Simulation summary

We ran r2SCAN meta-GGA on Y2In on SiGe(110) and found that its interface energy is -0.94 J/m².